Calculated properties

[rev-vdW-DF2//r2SCAN+rVV10] hexafluoroacetylacetone (enol) adsorbed on dried amorphous SiO2, with strained, exposed Si and 1.4 free OH per nm², coverage 0.69 per nm², intact (remark: the same calculation in r2SCAN+rVV10 missed its lab check; one small patch, and a learned potential made the glass; the surface is metastable, as it has a lower form; at best metastable, as a reacted form is lower in r2SCAN+rVV10): electronic adsorption energy ΔE_ads, exothermic negative = -0.74 eV
[RPBE//rev-vdW-DF2] CO2 adsorbed on Co/Si-terminated CoSi2(110) (remark: the same calculation in rev-vdW-DF2 missed its lab check): adsorbate binding energy (negative = attractive) = 0.19 eV, formation energy relative to H₂O(g), CH₄(g) and H₂(g) = 2.21 eV
[HSE06-D3//r2SCAN+rVV10] H₂ on am-Al₂O₃ with a surface OH concentration of 7.2×10¹⁴ cm⁻², coverage 0.90 per nm², intact (remark: not checked against measurements; one small patch, and a learned potential made the glass; the surface is metastable, as it has a lower form): electronic adsorption energy ΔE_ads, exothermic negative = -0.14 eV
[rev-vdW-DF2] MoH2Cp2 adsorbed on Si-terminated hexagonal MoSi2(10-11) (remark: this method missed its lab check): adsorbate binding energy (negative = attractive) = -1.24 eV, formation energy referenced to solid Mo and gas-phase CH₄ and H₂ = 10.55 eV
[rev-vdW-DF2//r2SCAN+rVV10] W(NtBu)2(NMe2)2 adsorbed on bare anatase TiO2(101), coverage 0.52 per nm², intact (remark: not checked against measurements): electronic adsorption energy ΔE_ads, exothermic negative = -1.56 eV
[ωB97M-V//r2SCAN+rVV10] SiMe4 adsorbed on Si(100)-(2×1), with one F on each dimer atom, coverage 0.85 per nm², intact (remark: not checked against measurements): electronic adsorption energy ΔE_ads, exothermic negative = -0.32 eV
[RPBE//rev-vdW-DF2] SiHCl3 adsorbed on Mo(111) (remark: the same calculation in rev-vdW-DF2 missed its lab check; some starts fell apart, so it may be short-lived): adsorbate binding energy (negative = attractive) = 0.19 eV, formation energy relative to HCl(g), SiH₄(g) and H₂(g) = -1.95 eV
[optB88-vdW//rev-vdW-DF2] TiI4 adsorbed on Si-terminated C54-TiSi2(111) precovered with 10.3 Cl per nm², 1.36 nm² cell (remark: the same calculation in rev-vdW-DF2 missed its lab check on clean surfaces; the surface itself rearranges; the layer rearranges into a lower form than its reference; it may split as it lands; the layer has a lower arrangement that the search missed; may include a further rebuilding of the surface): adsorbate binding energy (negative = attractive) = -0.79 eV